Within r²SCAN+rVV10, C12H18N2O2 in P21/c is found to have a per-atom electron population of the occupied C(2p) states of 2.8, a mean energy of the filled carbon 2p states measured from the valence band edge of -4.74 eV, a per-atom electron population of the occupied H(1s) states of 0.7, a mean energy of the filled hydrogen 1s states measured from the valence band edge of -4.76 eV, a per-atom electron population of the occupied O(2p) states of 4.7 and a mean energy of the filled oxygen 2p states measured from the valence band edge of -2.53 eV.
orthorhombic BaAuSF in No. 67 was studied in r2SCAN, where its effective mass of electrons equals 0.56 m0.
Within r2SCAN, Sc3Rh2PdGa3 in P-62m is found to have a formation energy from the elements of -0.90 eV/atom.
LiSbTe3O12 in P2 was studied in HSE06, where its calculated min. direct gap equals 3.47 eV, its calculated SOC-corrected band gap equals 3.48 eV and its calculated minimum direct band gap with spin-orbit coupling equals 3.48 eV.
Within r²SCAN+rVV10, BaGeSe3 in P21/c is found to have an energy above the convex hull of 0.0 meV/atom, a cohesive energy of the solid of 4.10 eV/atom and a theoretical density of 5.01 g/cm³. Measurements on BaGeSe3 (orthorhombic) find a density of 4.74 g/cm³ (directly measured, below X-ray density).
Within r2SCAN, monoclinic Ba-Mg-In compound Ba2Mg3In2 in No. 12 is found to have a volume per atom of 32.8 Å^3/atom.
Within r²SCAN+U, monoclinic sodium plutonium iodide (Na3PuI6) in No. 5 is found to have a magnetic moment per atom of 0.50 μB/atom.
monoclinic cesium rhodium telluride (CsRh5Te8) in No. 12 was studied in r²SCAN+rVV10, where its N(EF) including spin-orbit coupling equals 0.33 per eV per atom.
tetragonal rubidium thallium protactinium fluoride (RbTl2PaF8) in No. 119 was studied in r2SCAN, where its per-atom electron population of the occupied Pa(6d) states equals 1.3, its mean energy of the filled protactinium 6d states measured from the valence band edge equals -3.77 eV, its per-atom electron population of the occupied Pa(5f) states equals 1.3, its mean energy of the filled protactinium 5f states measured from the valence band edge equals -2.65 eV, its per-atom electron population of the occupied F(2p) states equals 5.5 and its mean energy of the filled fluorine 2p states measured from the valence band edge equals -2.50 eV.
monoclinic cesium fluorochromate in No. 9 was studied in r2SCAN, where its principal EFG component Vzz at the Cs site equals -3.22 ×10²¹ V/m², its Cs-site field-gradient asymmetry parameter equals 0.08, its abs(CQ) for Cs equals 0.267 MHz, its highest Cs NQR frequency equals 0.057 MHz, its principal EFG component Vzz at the Cr site equals 4.82 ×10²¹ V/m² and its Cr-site field-gradient asymmetry parameter equals 0.14.
monoclinic palladium neptunium iodide (PdNpI6) in No. 12 was studied in r²SCAN+rVV10 shifted to the HSE06 gap, where its calculated optical absorption onset relative to Eg equals 0.16 eV, its photon energy at which the direct absorption coefficient reaches 10 μm⁻¹ equals 1.90 eV, its α_dir(589 nm) equals 18 per μm and its theoretical maximum power conversion efficiency of a 0.5 μm thick solar cell from direct absorption equals 25.4 %.
Within r2SCAN, monoclinic Y-Rh-Zn compound Y2RhZn in No. 11 is found to have an Im ε_inter at ħω = 0.5 eV of 81, an Im ε_inter at ħω = 0.75 eV of 54, an Im ε_inter at ħω = 1 eV of 37, an Im ε_inter at ħω = 1.25 eV of 30, an Im ε_inter at ħω = 1.5 eV of 18 and an Im ε_inter at ħω = 2 eV of 14.
cubic Nb-Pt-Au compound Nb6PtAu in No. 200 was studied in r2SCAN, where its volume per atom equals 17.5 Å^3/atom.
LiSnS2 in R-3m was studied in r2SCAN, where its N(EF) including spin-orbit coupling equals 0.35 per eV per atom.
monoclinic iron(II) fluoride in No. 12 was studied in r²SCAN+U shifted to the HSE06 gap, where its long-wavelength refractive index equals 1.53, its high-frequency relative permittivity equals 2.34, its refractive index at 589 nm equals 1.54, its birefringence in the long-wavelength limit equals 0.019, its optical anisotropy Δn (589 nm) equals 0.020 and its Abbe no. equals 57. Experimentally, FeF2 (tetragonal, P42/mnm) has a refractive index of 1.514 (single crystal, at 589 nm, in the basal plane, 298 K).
Ti2CoAl3 in P63/mmc was studied in r2SCAN, where its logarithmic volume derivative of the magnetic moment equals 1.33 and its bulk modulus under hydrostatic loading equals 135 GPa.
tetragonal Zr-Fe-Ir-Zn compound ZrFeIr4Zn2 in No. 123 was studied in r2SCAN, where its Im ε_inter at ħω = 0.5 eV equals 22, its Im ε_inter at ħω = 0.75 eV equals 17, its Im ε_inter at ħω = 1 eV equals 19, its Im ε_inter at ħω = 1.25 eV equals 25, its Im ε_inter at ħω = 1.5 eV equals 32 and its Im ε_inter at ħω = 2 eV equals 25.
Within r²SCAN+rVV10, CdGeI4 in C2/m is found to have an energy above the convex hull of 5 meV/atom, a cohesive energy of the solid of 2.37 eV/atom, a theoretical density of 5.37 g/cm³ and a ΔEf with SOC of -0.490 eV/atom.
rhombohedral zirconium niobium selenide (Zr3NbSe8) in No. 166 was studied in HSE06, where its largest absolute integrated magnetization in any Nb atomic sphere equals 0.28 μ_B.
Within r2SCAN, monoclinic tantalum niobium selenide (TaNb3Se2) in No. 12 is found to have a mean net atomic charge of Ta from Bader analysis of 0.25 e, a mean net atomic charge of Nb from Bader analysis of 0.61 e and a mean net atomic charge of Se from Bader analysis of -1.03 e.
monoclinic Fe-Ni-Ir compound Fe4NiIr2 in No. 15 was studied in HSE06, where its calculated band gap equals 0.00 eV.
Within r2SCAN, orthorhombic Sc-Ag-Zn-Sn compound ScAgZnSn in No. 47 is found to have an optical absorption per unit volume of a small spherical particle in water between 400 and 700 nm of 17 μm²/μm³ and an optical absorption per unit volume of a small spherical particle in water between 700 and 1350 nm of 6.6 μm²/μm³.
Within HSE06, monoclinic potassium chromium plutonium telluride (K3CrPu2Te6) in No. 12 is found to have a calculated band gap of 0.87 eV.
La8RhIr3Au3 in R-3m was studied in r2SCAN, where its width of the photon-energy range with hyperbolic dispersion equals 0.00 eV and its interband ε2 averaged over 800–2500 nm equals 29.